First-principles data

Q: What does HSE06 give for LaC2BrO6 [C2/c]?
A: The computed bandgap is 5.0 eV.

Q: What does r²SCAN give for Sr$_{2}$AgIn$_{7}$ [#115]?
A: The worst-axis ρ$_{0λ}$ is 88.8 ×10⁻¹⁶ Ω m².

Q: What does r²SCAN+rVV10 give for Rb$_{3}$Y$_{3}$HfSe$_{8}$ [#166]?
A: The principal EFG component V$_{zz}$ at the Rb site is -5.78 ×10²¹ V/m², the electric field gradient asymmetry η at the rubidium nucleus is 0.35, the magnitude of the Rb quadrupole coupling constant is 18.7 MHz, the frequency of the uppermost Rb NQR line is 9.51 MHz, the principal EFG component V$_{zz}$ at the Y site is 1.88 ×10²¹ V/m² and the electric field gradient asymmetry η at the yttrium nucleus is 0.37.

Q: What does r²SCAN give for Ra$_{2}$PaAmO$_{6}$ [#225]?
A: The americium 5f occupation number per atom is 6.3, the occupied Am 5f band centre relative to the VBM is -0.70 eV, the oxygen 2p occupation number per atom is 4.8 and the occupied O 2p band centre relative to the VBM is -3.96 eV.

Task: estimate the r²SCAN result for FeAl5 [Pmma].
Answer: elastic stiffness constant C$_{44}$ 37.6 GPa, elastic stiffness constant C$_{55}$ 65.8 GPa and elastic stiffness constant C$_{66}$ 95.4 GPa

Task: estimate the r²SCAN result for SrMgPd [#189].
Answer: perceptual lightness L* 83, a* 2, CIELAB b* 16 and chroma (C*$_{ab}$) 16

Task: estimate the r²SCAN+rVV10 result for VC10N2H8F3 [I222].
Answer: avg. Bader charge (N) -1.35 e, avg. Bader charge (H) 0.12 e, avg. Bader charge (V) 2.06 e, avg. Bader charge (C) 0.19 e and avg. Bader charge (F) -0.74 e

Q: What does r²SCAN+U+rVV10 give for Zn2CoBr6 [Ibam]?
A: The formation enthalpy is -0.9 eV per atom.

Task: estimate the r²SCAN result for SrLaAgZn [#216].
Answer: formation enthalpy -0.2 eV per atom

Task: estimate the r²SCAN with spin–orbit coupling result for Cs$_{2}$SCl$_{6}$ [#225].
Answer: valence-band spin splitting 0.00 meV, linear spin-splitting coefficient for holes 0.00 eV Å, SOC-induced conduction-band spin splitting 0.00 meV and SOC-induced spin-splitting parameter α (conduction band) 0.00 eV Å

Task: estimate the r²SCAN result for Nd$_{2}$TeO$_{6}$ [#19].
Answer: modulus of elasticity in shear 57.2 GPa, Young's modulus of elasticity 150 GPa, Poisson's coefficient ν 0.31, crystallographic density D$_{x}$ 6.54 g cm⁻³, B 128 GPa and universal anisotropy 0.10

Q: What does r²SCAN with spin–orbit coupling give for HfVMn$_{2}$ [#225]?
A: The orbital moment of Hf for a-axis magnetisation is -0.022 Bohr magnetons, the orbital moment of V for a-axis magnetisation is -0.035 Bohr magnetons and the orbital moment of Mn for a-axis magnetisation is -0.014 Bohr magnetons.

Task: estimate the HSE06 result for CaCuGe2O6 [P21/c].
Answer: computed E$_{g}$^dir 4.18 eV

Q: What does r²SCAN+U+rVV10 give for NiPNO$_{5}$ [#31]?
A: The hole effective mass along [001] is 7.9 m_e and the a-axis hole mass m$_{h}$,a is 27 m_e.

Task: estimate the r²SCAN result for LaMnCo2 [Pmmn].
Answer: local magnetic moment on La -0.19 Bohr magnetons, local magnetic moment on Mn 3.42 Bohr magnetons and local magnetic moment on Co 1.68 Bohr magnetons

Task: estimate the HSE06 result for CsCu$_{2}$PdCl$_{8}$ [#12].
Answer: max. abs. magnetic moment per Cu atom (within atomic spheres) 0.60 Bohr magnetons and max. abs. magnetic moment per Pd atom (within atomic spheres) 0.46 Bohr magnetons